Calculated properties

| compound | symmetry | system | theory | remark | result |
|---|---|---|---|---|---|
| monoclinic HfO2 | P21/c | molybdenum at an interstitial site, charge +1, spin 1/2, about C1 symmetry, nucleus: Hf with 7 O at 2.04 to 2.26 Å, 4.93 Å from the atom with the most spin | HSE06 | hardly checked against measurements for such a metal; the isotropic part lacks core polarization | Hf-177 isotropic HFCC 14.4 MHz; b(¹⁷⁷Hf) in A∥ = a + 2b 0.89 MHz |
| clean (100)-oriented TiN surface | - | reaction Ru(EtCp)2 → C14H17Ru* + H* (by C-H scission, on the surface's metal atoms; Ru(EtCp)2 = bis(ethylcyclopentadienyl)ruthenium) at a full inhibitor layer of butanethiol (bound by BuSH → C4H9S* + ½ H2; 5.6 per nm²), less one molecule per cell,, 1.78 nm² cell, gas at 10 Pa | transition-state theory on optB88-vdW//r2SCAN+rVV10 | not checked against measurements; from a constrained structure, not a true saddle; the inhibitors move aside, over an unknown barrier; the reference layer relaxed to a lower form; with estimated vibrations | Arrhenius activation energy for reaction from the adsorbed state (250 °C) 2.78 eV; decadic logarithm of the rate coefficient in s⁻¹ for reaction out of the adsorbed state at 250 °C -13.3; decadic logarithm of the reaction probability per incident molecule at 250 °C -24.6 |
| OH-terminated amorphous SiO2 (4.1 OH nm⁻²) | - | MoO2Cl2 adsorbed on a full inhibitor layer of HCOOH (bound by HCOOH + OH* → CHO2* + H2O; 4.1 per nm²), less one molecule per cell,, 1.45 nm² cell, gas at 10 Pa | transition-state theory on r2SCAN+rVV10 | not checked against measurements; one patch of a glass that a learned potential made; the slab has a lower form; with estimated vibrations | log10(equilibrium coverage) of the molecularly adsorbed species at 400 °C, as a fraction of sites and with reactions neglected -6.2 |
| reaction iPr-amd* + HI* → HiPr-amd* + I* on Cu(111) | - | HiPr-amd: N,N'-diisopropylacetamidine, iPr-amd: N,N'-diisopropylacetamidinate | optB88-vdW//rev-vdW-DF2 | not checked against measurements | energy of reaction with all species adsorbed separately -1.77 eV |
| reaction MoOCl4(g) + 2 HCHO(g) → Mo(s) + CO2(g) + CO(g) + 4 HCl(g) | - | - | r2SCAN+rVV10//rev-vdW-DF2 | this method missed its lab check, putting depositions too far uphill | electronic energy of reaction 0.86 eV; reaction free energy at 200 °C with each gas at 1 bar -1.24 eV; reaction free energy at 300 °C with each gas at 1 bar -1.62 eV; reaction free energy at 400 °C with each gas at 1 bar -2.00 eV |
| BaBi2Pd2 | P21/m | r2SCAN structure, axes b < a < c | HSE06 + Boltzmann transport with a constant mean free path | not checked against measurements; without dispersion, so weakly bound layers or chains may lie too far apart | relative resistivity change in a transverse magnetic field (orbital effect, averaged over three axes, B times mean free path of 100 T nm) 3.3 %; relative resistivity change in a transverse magnetic field (orbital effect, averaged over three axes, B times mean free path of 1000 T nm) 66 %; longitudinal orbital MR ratio [ρ(B) − ρ(0)]/ρ(0) at Bℓ = 100 T nm, three-axis mean 1.7 %; longitudinal orbital MR ratio [ρ(B) − ρ(0)]/ρ(0) at Bℓ = 1000 T nm, three-axis mean 24 % |
| copper at the Σ3 (111) coherent twin boundary with a [1-10] tilt axis in fcc iridium | - | substituting for Ir, 3.12 solute atoms per nm² | LAK + Landauer transport | the same calculation in r2SCAN missed its lab check on pure metals' clean boundaries; may not be converged | additional specific resistance due to the solute 0.224 fΩ m²; resistance-area product 0.323 fΩ m²; mean probability of electron backscattering at the interface 37.5 %; Landauer–Büttiker conductance per unit area 1.161 ×10¹⁵ S/m² |
| pre-reaction complex of the gas-phase ligand exchange TaF5 + SiH3N(CH3)2 → Ta(N(CH3)2)F4 + SiH3F | - | singlet | ωB97X-D3(BJ) | - | relative entropy at 298 K and 1 bar (vs. separated reactants) -189.2 J/(mol K); net Hirshfeld charge on the first reactant moiety -0.24 e |
| non-crystalline In–Ga–Zn oxide with [In]:[Ga]:[Zn] = 2:1:1 | - | O atom (of a hydroxyl; neighbours Zn at 1.91 Å (which has 4 O), Zn at 2.00 Å (3 O); H at 0.979 Å; 0.98 Å from the defect) at interstitial H (charge -1; as a hydroxyl; nearest metals Zn at 2.5 Å, Zn at 2.6 Å, In at 2.6 Å, In at 2.8 Å and Ga at 2.8 Å) | r²SCAN | not checked against measurements; a learned potential made the glass; metals trap two of the electrons, and in HSE06 such forms are almost never as stable as charge +1; includes a lasting rearrangement of the glass; without the cell's charged background, about 0.2 eV higher per unit of positive charge; with the core hole its sign may differ | initial-state chemical shift of the O 1s binding energy from its mean in the defect-free film -0.50 eV; ΔE_B(O 1s, initial state) with respect to the same site in the defect-free cell -0.35 eV |
| InGaZnO4 (amorphous, low density, 5.53 g/cm³) | - | O atom (neighbours Ga at 1.91 Å (which has 4 O), Zn at 1.99 Å (4 O), Zn at 1.99 Å (4 O), Zn at 2.07 Å (4 O); 2.94 Å from the defect) at an O vacancy (charge +1; the missing O was bonded to 1 In, 1 Ga and 1 Zn; nearest metals Ga at 1.7 Å, Zn at 1.9 Å, In at 2.3 Å, Ga at 2.8 Å and Ga at 3.3 Å) | HSE06 on r2SCAN geometries | not checked against measurements; a learned potential made the glass; this form is never the stable one in HSE06 | isotropic ¹⁷O hyperfine constant a_iso -39.9 MHz; ¹⁷O hyperfine principal value (smallest in magnitude) -29.6 MHz; intermediate-magnitude principal value of the ¹⁷O hyperfine tensor -29.7 MHz; largest-magnitude principal component of the oxygen-17 hyperfine interaction -60.4 MHz |
| AlI3 → AlI2 + I (gas phase) | - | - | r2SCAN-D4//ωB97X-D3(BJ) | not checked against measurements | bond dissociation energy at 0 K 3.24 eV |
| non-crystalline In–Ga–Zn oxide with [In]:[Ga]:[Zn] = 1:3:2 | - | 16 O atoms (those within 4 Å of the defect) at an O vacancy holding two H (charge 0; as two H on metals; the missing O was bonded to 1 Ga and 3 Zn; nearest metals Ga at 1.8 Å, Zn at 2.0 Å, Zn at 2.2 Å, Zn at 2.2 Å and Ga at 3.0 Å) | r²SCAN | not checked against measurements; a learned potential made the glass | initial-state contribution to the mean oxygen 1s binding-energy shift from the same atoms in the absence of the defect 0.17 eV |
| the gas-phase ligand exchange AlF3 + AlCl3 → AlClF2 + AlCl2F | - | - | CCSD(T)//ωB97X-D3(BJ) | not checked against measurements | Δ_rH(298 K) -0.2 kJ/mol |
| Al2Cu | I4/mcm | tin diffusing by the vacancy mechanism, on Al's site, paired with a vacancy of Al | r²SCAN | - | magnetic moment of Sn at the transition state 0.0 μ_B; transition-state relaxation volume 3.1 Å^3; shortest Sn-Cu interatomic distance at the saddle point 2.64 Å; shortest Sn-Al interatomic distance at the saddle point 2.76 Å |
| gas-phase dissociation GeH2(NCMe) → GeH2 + MeCN | - | NCMe: acetonitrile | B2GP-PLYP-D3(BJ)//ωB97X-D3(BJ) | not checked against measurements | bond dissociation energy at 0 K 0.71 eV |
| MgO | - | complex formed by a nitrogen-for-oxygen substitution and an oxygen vacancy, in its lowest form at each charge | r²SCAN | not checked against measurements | min eig(P_ij), elastic dipole tensor, q = +1, E_F − E_VBM = 0 (positive for expansion) 5.4 eV; middle eigenvalue of the elastic dipole tensor, charge state +1, E_F at the valence band maximum (positive for lattice expansion) 8.6 eV; elastic dipole tensor, max. principal value (q = +1, E_F at VBM, > 0 for expansion) 9.2 eV |